Calculated properties

Within r2SCAN meta-GGA, the 193Ir nuclear gamma resonance (NGR) spectrum of IrPdSi (No. 62) is found to have a quadrupole splitting ΔE_Q of Ir of 0.42 mm/s, an electric field gradient V_zz at Ir of 2.71 ×10²¹ V/m² and an EFG asymmetry parameter η at the Ir site of 0.30.

Within r²SCAN+SOC, free holes in TaNiP2 (No. 62) (remark: The undoped crystal's own electrons and holes change the coefficient by 10 μV/K or more up to 10²¹ per cm³ at 300 K, up to 10²¹ at 600 K and up to 10²¹ at 900 K, and the second set's often at heavier doping and lower temperature too. Those values hang on the overlap, and on giving electrons and holes the same relaxation time. r2SCAN can close a real gap) is found to have a Seebeck coefficient at 300 K and a carrier concentration of 1e+18 cm⁻³ of 9 μV K⁻¹, a Seebeck coefficient at 300 K and a carrier concentration of 1e+19 cm⁻³ of 9 μV K⁻¹, a Seebeck coefficient at 300 K and a carrier concentration of 1e+20 cm⁻³ of 9 μV K⁻¹ and a Seebeck coefficient at 300 K and a carrier concentration of 1e+21 cm⁻³ of 2 μV K⁻¹.

Within r2SCAN meta-GGA, Ba2CeNpO6 (No. 225) is found to have a calculated smallest direct gap of 0.49 eV.

Within r2SCAN meta-GGA, Sr2Ag7Ga (P-4m2) is found to have a modulus of elasticity in shear of 7.1 GPa, a modulus of elasticity in tension of 20.4 GPa and a universal anisotropy index A^U of 0.93.

RbY6C2Br12 (P-1) was studied in r²SCAN+rVV10, where its ΔE_hull equals 0.0 meV atom⁻¹, its cohesive energy (E_coh) equals 4.76 eV per atom and its theoretical density equals 4.35 g/cm³.

The 193Ir nuclear gamma resonance (NGR) spectrum of YTi2CoIr (No. 107) was studied in r2SCAN meta-GGA, where its quadrupole splitting ΔE_Q of Ir equals -1.49 mm/s, its electric field gradient V_zz at Ir equals -9.66 ×10²¹ V/m² and its EFG asymmetry parameter η at the Ir site equals 0.00.

P4/mmm FePt(100) on Pm-3m Sr3BiN(110) was studied in r²SCAN+rVV10 with HSE06 band edges (remark: this method failed a lab check: a barrier's change between two metals on one substrate), where its φ_Bp equals -0.04 eV.

Ca5Cu2Ir2O12 (P1) was studied in r2SCAN meta-GGA, where its Curie transition temperature equals 58 K, its molecular-field ordering temperature equals 115 K, its Curie-Weiss temperature θ_CW equals -119 K and its energy width of the spin-wave spectrum equals 42 meV.

Cu2Al2Te3S (No. 5) was studied in r²SCAN+rVV10, where its root-mean-square displacement of Cu along one axis at 0 K equals 0.052 Å, its root-mean-square displacement of Al along one axis at 0 K equals 0.053 Å, its root-mean-square displacement of Te along one axis at 0 K equals 0.038 Å and its root-mean-square displacement of S along one axis at 0 K equals 0.051 Å.

Within r²SCAN+rVV10, Tl2MgHgI6 (R3) is found to have a magnitude of e²qQ/h at the Hg site of 449 MHz and a highest zero-field quadrupole resonance frequency of the Hg nuclei of 225 MHz.

Within r2SCAN meta-GGA, the 197Au nuclear gamma resonance (NGR) spectrum of Zr2Pt9Au (No. 123) is found to have a quadrupole splitting ΔE_Q of Au of 0.43 mm/s, an electric field gradient V_zz at Au of 4.01 ×10²¹ V/m² and an EFG asymmetry parameter η at the Au site of 0.00.

The 197Au nuclear gamma resonance (NGR) spectrum of Sr2Au3Sn6 (No. 189) was studied in r2SCAN meta-GGA, where its quadrupole splitting ΔE_Q of Au equals -0.70 mm/s, its electric field gradient V_zz at Au equals -6.19 ×10²¹ V/m² and its EFG asymmetry parameter η at the Au site equals 0.62.